DFT results

rev-vdW-DF2 run on interstitial Ti inside the layer of free-standing monolayer InSe finished: most stable charge with Fermi level in mid gap = 0.00 e
rev-vdW-DF2 run on H on P's site in free-standing monolayer phosphorene finished: most stable charge with Fermi level in mid gap = 0.00 e
dielectric-dependent range-separated hybrid r2SCAN run on substitutional C on the B site (C_B) in freestanding monolayer h-BN finished: most stable charge with Fermi level in mid gap = 1 e, highest stable charge = 1 e, lowest stable charge = -1 e
rev-vdW-DF2 run on intralayer W interstitial in freestanding monolayer 2H-WSe2 under 2% biaxial tensile strain finished: most stable charge with Fermi level in mid gap = 0.00 e
dielectric-dependent range-separated hybrid r2SCAN run on Pd at the S site of monolayer PdS2 in the pentagonal phase (free-standing) finished: most stable charge with Fermi level in mid gap = 0.00 e, highest stable charge = 0.00 e, lowest stable charge = -1 e
r2SCAN+rVV10 run on Se_S point defect in suspended monolayer 2H-MoS2 finished: most stable charge with Fermi level in mid gap = 0.00 e
r2SCAN+rVV10 run on Cr_Mo point defect in suspended monolayer 2H-MoSe2 finished: most stable charge with Fermi level in mid gap = 0.00 e
r2SCAN+rVV10 run on free-standing 1T-HfS2 monolayer with Al at the Hf site finished: most stable charge with Fermi level in mid gap = -1 e
rev-vdW-DF2 run on vacancy on the Mo sublattice paired with a neighbouring H adatom in free-standing monolayer 2H-MoTe2 finished: most stable charge with Fermi level in mid gap = 0.00 e
DFT-HSE06 run on free-standing 1T-SnS2 monolayer with B at the S site (remark: a further charge may be stable) finished: most stable charge with Fermi level in mid gap = 1 e, highest stable charge = 2 e, lowest stable charge = -1 e
dielectric-dependent range-separated hybrid r2SCAN run on substitutional Mo on the Se site of freestanding single-layer Janus MoSSe (2H phase) finished: most stable charge with Fermi level in mid gap = 0.00 e, highest stable charge = 1 e, lowest stable charge = -1 e
dielectric-dependent range-separated hybrid r2SCAN run on tin adatom on a free-standing trigonal-prismatic (2H) WS2 monolayer finished: most stable charge with Fermi level in mid gap = 0.00 e, highest stable charge = 2 e, lowest stable charge = 0.00 e